At the PBEsol (partly with r2SCAN force constants) + T-matrix and Boltzmann transport level, a substitutional iron impurity at the gallium site (FeGa) in β-Ga2O3 (octahedrally coordinated Ga site, +1 charge state, spin with 2 unpaired electrons, without carrier scattering, 1e20 cm⁻³ defects, axis convention b < c < a) (remark: the same calculation in r2SCAN missed its lab check on dopants that give free carriers; the defect's scattering is probably a little low; leaves out scattering by the defect's spin or reorientation; the change in the bonds probably reaches beyond the atoms calculated; sensitive to a small gap between the defect's levels) shows a lattice thermal conductivity κ_lat in the [100] direction at room temperature of 12.2 W/mK, a phonon thermal conductivity in the b direction at room temperature of 20.1 W/mK and a phonon thermal conductivity normal to the (001) plane at room temperature of 15.9 W/mK. According to r2SCAN+rVV10, the reaction Ge2H5* + H* → GeH2* + GeH4(g) (elimination from an adsorbed fragment; the group's GeH3 leaves with the other site's H, and its Ge atom bonds to that site) at the two atoms of one dimer (Si-Ge2H5 and Si-H) on otherwise H-covered Si(001)-2×1 (2.36 nm² cell) (remark: not checked against measurements; a higher saddle may lie on the way; the saddle covers only part of the step) has a reaction barrier of 2.60 eV. At the r2SCAN+rVV10 level, the reaction O-H* + Al(acac)3 → O-Al(acac)2* + Hacac (first ligand exchange) on hydroxylated α-Al2O3 (0001) with a bridging OH density of 15.3 nm⁻² (cell area 1.37 nm²) (remark: other bonds change too) shows a product bond length r(Al–O) for the newly formed bond of 1.77 angstrom. At the harmonic transition-state theory on RPBE//rev-vdW-DF2 level, the loss of one N(CH3)2 ligand from Al(N(CH3)2)3Cl* to form Al(N(CH3)2)2Cl* + N(CH3)2* on the Al-terminated Ni2Al3(10-11) facet shows a lg(k_fwd/s⁻¹) at 200 °C of 8.4, a lg(k_fwd/s⁻¹) at 300 °C of 9.3, a lg(k_fwd/s⁻¹) at 400 °C of 9.9 and a 300 °C reverse rate constant per site at unit coverages, log10(k/s⁻¹) of -4.0. At the r2SCAN-D4//ωB97X-D3(BJ) level, the bimolecular oxidative-addition reaction between RhCl(CO)2(g) and Cl2(g) producing RhCl3(CO)2(g) (remark: the same calculation in ωB97M-V missed its lab check on transition metals' reaction enthalpies) shows a reaction enthalpy ΔHr (298 K) of -169.4 kJ mol⁻¹. At the rev-vdW-DF2 level, the reaction SiCl2I* → SiClI* + Cl* on Si-terminated C49-TiSi2(021) (axes a < c < b) (remark: this method missed its lab check; the surface itself rearranges; a bond is so stretched that an adsorbate may be little more than its pieces; further bonds break past the saddle) shows an activation barrier relative to the adsorbed reactant of 0.02 eV. According to r2SCAN with semicore states, an O atom (bonded to 3 In and 1 Ga at 1.85 to 2.34 Å) in amorphous In-Ga oxide (In:Ga = 1:1) (defect-free, quenched sample 7) (remark: such values missed their lab check; a learned potential made the glass) has a ¹⁷O quadrupolar coupling constant C_Q of -2.61 MHz. At the harmonic transition-state theory on rev-vdW-DF2 level, I elimination from adsorbed cyclo[C(CH3)(SiI)CHCHCHCH] to cyclo[C(CH3)(Si)CHCHCHCH]* and I* on the ZrSi2(021) surface terminated by Si (axes c < a < b) (remark: this method missed its lab check on barriers) shows a lg(k_fwd/s⁻¹) at 200 °C of 11.8, a lg(k_fwd/s⁻¹) at 300 °C of 12.3, a lg(k_fwd/s⁻¹) at 400 °C of 12.6 and a 300 °C reverse rate constant per site at unit coverages, log10(k/s⁻¹) of 1.7. According to rev-vdW-DF2, Ir(C2H4)2_ads on iridium (100) (remark: this method missed its lab check; a bond is so stretched that an adsorbate may be little more than its pieces) has an E_form (ref. Ir(s), CH4(g), H2(g)) of 2.18 eV. According to ωB97M-V/SMD//B3LYP-D4, the intermediate in the aqueous cleavage of the Si-H bond of SiH(SiH3)F-H (a cluster model of silicon) by HF (3 further explicit waters, etchant at 1 mol/L, associative path; at this point: adduct) has a Wiberg bond order between the central Si and the leaving H of 0.91, an IAO net charge q(Si) of the central atom of 0.95 e and an intrinsic atomic orbital (IAO) charge of the departing hydrogen of -0.19 e. According to r²SCAN, SiO2 [P41212, tetragonal] (low-cristobalite structure, pulled along [001], all other stress components zero) (remark: on a k-mesh that may miss the band edges; past the first instability in r2SCAN) has a calculated bandgap under a tensile strain of 30% of 4.50 eV, a calculated bandgap under a tensile strain of 32.5% of 4.17 eV, a calculated bandgap under a tensile strain of 35% of 3.82 eV, a calculated bandgap under a tensile strain of 37.5% of 3.44 eV, a calculated bandgap under a tensile strain of 40% of 3.04 eV and a calculated bandgap under a tensile strain of 42.5% of 2.63 eV. According to HSE06, cobalt at an interstitial site (Co(i)) in ZrSiO4 [I41/amd, tetragonal] (remark: a lower state may be missing; less sure for a partly filled d or f shell; the host's gap may be too narrow; this method missed its lab check) has an E(3+/2+) - E_VBM of 1.11 eV, an E_CBM - E(3+/2+) of 5.35 eV, an E(2+/1+) - E_VBM of 3.13 eV, an E_CBM - E(2+/1+) of 3.33 eV, an E(1+/0) - E_VBM of 5.62 eV and an E_CBM - E(1+/0) of 0.84 eV. At the ωB97M-V/SMD//B3LYP-D4 level, aqueous Al-O scission with H3PO4 as the etching species (AlF2(H2O)-OAl(OH)2(H2O) cluster for Al2O3) (microsolvated by 3 extra waters, 1 mol/L etchant, metal binds the entering ligand first) (remark: this method missed its lab check; includes the metal's uptake of water; the metal may hold too few waters; forms with a further bridge, which can be much lower, were left out) shows an electronic energy of the reactant complex relative to the isolated reactants of -135.9 kJ mol⁻¹, a relative electronic energy of TS1 (Al–O bond forming, separated reactants = 0) of -117.8 kJ mol⁻¹, a TS2 electronic energy (Al-O bond breaks, vs. free reactants) of -105.4 kJ mol⁻¹ and a ΔE_elec of the product complex vs. separated reactants of -130.8 kJ mol⁻¹. According to ωB97M-V/SMD//B3LYP-D4, the ZrO2 model cluster Zr(OH)F2-OZr(OH)3 at the second intermediate of its zirconium–oxygen bond cleavage by HF in aqueous medium (3 further explicit waters, etchant at 1 mol/L, a path on which the metal first binds the new group; at this point: with the bond whole and a new group other than water on the metal) has a Wiberg bond order between the central Zr and the leaving O of 0.47, an IAO net charge q(Zr) of the central atom of 1.86 e and an intrinsic atomic orbital (IAO) charge of the departing oxygen of -0.83 e. According to r2SCAN+rVV10, a CuInP2S6-type monolayer of CuLaP2Se6 (uniform polarization reversal at fixed lattice, starting with the dipole pointing up, s is the path length over all atoms) (remark: not checked against measurements) has an energy relative to the initial state at s = 0.27 Å of 17.0 meV per 10-atom cell, an energy relative to the initial state at s = 0.55 Å of 53.5 meV per 10-atom cell, an energy relative to the initial state at s = 0.86 Å of 88.7 meV per 10-atom cell, an energy relative to the initial state at s = 1.18 Å of 106.1 meV per 10-atom cell, an energy relative to the initial state at s = 1.46 Å of 108.7 meV per 10-atom cell and an energy relative to the initial state at s = 1.74 Å of 108.7 meV per 10-atom cell. At the RPBE//rev-vdW-DF2 level, the reaction Ru(C6H6)(chd)* → Ru(cyclo[CCHCHCHCHCH])(chd)* + H* on Al-terminated RuAl(100) precovered with 14.9 Al per nm² (1.61 nm² cell, chd: 1,3-cyclohexadiene) (remark: the layer is metastable; it binds differently on the clean surface) shows a change in transition-state energy from the clean surface, with both energies relative to the gas of 0.17 eV. According to RPBE//rev-vdW-DF2, Al(CH3)2Cl adsorbed on Al/Sc-terminated Al3Sc(111) precovered with 16.4 Al per nm² (1.16 nm² cell) (remark: the same calculation in rev-vdW-DF2 missed its lab check on clean surfaces; the surface itself rearranges; an adsorbed state may be short-lived; it binds differently on the clean surface) has a change in adsorption energy relative to the clean surface (positive = weaker binding) of -0.22 eV. According to r2SCAN ΔSCF on HSE06 geometries, a Si atom (bonded to 1 F at 1.63 Å, 1 O at 1.65 Å, 1 Si at 2.35 Å and 1 Ge at 2.43 Å; bonded to the added F; 0.3 Å into the Si0.75Ge0.25 from the Si0.75Ge0.25/SiO2 interface at the channel's upper face) at an O vacancy with added 2 F (charge 0; 0.2 Å into the Si0.75Ge0.25 from the Si0.75Ge0.25/SiO2 interface at the channel's upper face) in a stack of HfO2/SiO2/Si0.75Ge0.25(001) (channel strained to Si) (remark: atoms' shifts narrowly missed their lab check; one small model of the interface; the alloy is an ordered stand-in; the frozen core made Si's shifts 12% too large in test molecules) has a change in the same atom's Si 2p binding energy on introducing the defect of 0.25 eV. According to rev-vdW-DF2, substitutional Hf at the Ti site 0.8 Å below the Si/Ti-terminated TiSi(210) surface (a > c > b) (remark: this method missed its lab check on pure metals) has a reaction energy ΔE for host + Hf(s) → Hf-substituted host + Ti(s) of 0.02 eV and a ΔE_seg (this site minus the equivalent site at 5.1 Å depth) of -0.08 eV. At the optB86b-vdW level, an α-In2Se3-type Ga2Te3 bilayer with AbBcA BaCcB stacking and the fourfold-coordinated cations of both layers away from the interface (stacking written from the bottom layer up, anion sites capitalized) (remark: not checked against measurements; rough, as the gap is nearly or fully closed; a layer's own planes slip at some shifts, so it may keep its form only by symmetry; a negative gap means that bands overlap) shows a calculated band gap of 0.0 eV. At the r2SCAN ΔSCF level, an In atom (neighbours O at 2.08, 2.16, 2.17, 2.23 and 2.27 Å; nearest metal Ga at 2.93 Å; 3.03 Å from the defect) at an O vacancy (charge +2; the missing O was bonded to 1 In, 1 Ga and 1 Zn; nearest metals Ga at 1.9 Å, Zn at 2.1 Å, In at 3.0 Å, In at 3.1 Å and In at 3.4 Å) in a-In–Ga–Zn–O with cation ratio In:Ga:Zn = 1:2:1 (remark: not checked against measurements; a learned potential made the glass; the structure isn't a minimum in HSE06; includes a lasting rearrangement of the glass; without the cell's charged background, about 0.2 eV higher per unit of positive charge) shows an In 3d binding energy relative to the average for indium in the defect-free film of 1.07 eV. At the TASK level, a Ga vacancy near the interface of an Al2O3 layer on an In0.5Ga0.5As(110) substrate (distance into In0.5Ga0.5As from interface 1 of 1.0 Å, interface 1 being the upper (110) face of In0.5Ga0.5As against Al2O3, neighbours 3 As + 1 O) (remark: one site in one model; one charge is only metastable; includes a wider rearrangement of the stack; not converged with the cell's size; the same calculation in HSE06 missed its lab check) shows a 0/-1 trap level above the In0.5Ga0.5As valence band edge of -0.23 eV and a -1/-3 trap level above the In0.5Ga0.5As valence band edge of 0.89 eV. According to RPBE ΔSCF on r2SCAN+rVV10 geometries, a C atom (bonded to N and 5 Ta of the surface) of reacted CF (split into C (on N and Ta) and F (on Ta)) on clean, distorted cubic TaN(100) surface (coverage 0.65 × 10¹⁴ cm⁻²) (remark: its lab check passed, but had no case like this; the thin slab distorts; the surface is metastable, as it has a lower form; the slab is probably too thin, so it may be 0.4 eV off; other products may be lower) has a C 1s binding energy (referenced to the Fermi level, calibrated to one measured line) of 284.21 eV. According to r2SCAN+rVV10//rev-vdW-DF2, Al(CH3)2 adsorbed on the mixed aluminum/rhodium-terminated (110) face of RhAl already carrying 9.9 aluminum adatoms per square nanometer (supercell area of 1.01 nm²) (remark: the same calculation in rev-vdW-DF2 missed its lab check on clean surfaces) has an E_form (ref. Al(s), CH4(g), H2(g)) of 0.15 eV and a change in adsorption energy relative to the clean surface (positive = weaker binding) of 0.38 eV.